DFT results

Q: What does HSE06-D3(BJ)//r²SCAN+rVV10 give for the etch step (*Si)3Si• + CH3F(g) → (*Si)3SiF + CH3(g) (the dangling bond taking F from CH3F) on (111) surface of silicon with every outermost atom terminated by a single hydrogen atom (1.15 nm² cell) (remark: its k-points omit Γ, so the gap may be too wide)?
A: The calculated gap between the highest occupied and lowest unoccupied levels of the thin slab before reaction, including surface states is 1.49 eV, the E_HOMO − E_vac of the slab before reaction is -5.30 eV, the vacuum-aligned LUMO level of the starting slab is -3.80 eV, the calculated energy gap Eg of the thin slab with its surface states at the transition state is 0.85 eV, the calculated thin-slab band gap including surface states after the reaction step and removal of any gaseous product is 1.84 eV and the vacuum-aligned highest occupied level of the product slab, free of gaseous products is -5.50 eV.

Q: What does HSE06-D3(BJ)//r²SCAN+rVV10 give for the reaction O-H* + Si2H6 → O-SiH2(SiH3)* + H2 (first ligand exchange) on α-cristobalite SiO2(101) with a single-silanol density of 4.9 nm⁻² (1.63 nm² cell)?
A: The calculated gap between the highest occupied and lowest unoccupied levels of the unreacted thin slab (surface states included) is 7.75 eV, the E_HOMO − E_vac of the slab before the reaction step is -9.20 eV, the E_LUMO − E_vac of the slab before reaction is -1.44 eV, the calculated band gap Eg of the thin slab with surface states at the transition-state geometry is 5.60 eV, the calculated thin-slab band gap including surface states after the reaction and removal of any gaseous product is 6.53 eV and the vacuum-aligned highest occupied eigenvalue of the slab in the final state without any gas-phase product is -7.86 eV.

Q: What does r²SCAN+rVV10 give for the etch step *AlF2 + *O + HF(g) + H2O(g) → *AlF2-F + *O-H + H2O(g) (HF splitting its H-F bond over AlF2 and O, with H2O as the proton's relay) on a-Al2O3 with F at an areal density of 7.2 × 10¹⁴ cm⁻² (at a site with one Al that starts bonded to F at 1.65, F at 1.72, O at 1.79 and O at 1.82 Å, 1.11 nm² cell) (remark: one patch of a glass that a learned potential made; one site of one small amorphous model; other bonds change too; the surface is metastable, as it has a lower form)?
A: The calculated thin-slab band gap including surface states after the reaction step and removal of any gaseous product is 4.57 eV.

Q: What does r²SCAN+rVV10 give for the etch step CHF3(g) → CHF (on 1 N) + 2 F (each on 1 Si), with the surface's Si-N parted (CHF3 breaking its C-F bond) on bare β-Si3N4(0001) (1.50 nm² cell) (remark: the surface is metastable, as it has a lower form)?
A: The calculated gap between the highest occupied and lowest unoccupied levels of the thin slab before reaction, including surface states is 2.87 eV and the calculated energy gap Eg of the thin slab with its surface states at the transition state is 0.43 eV.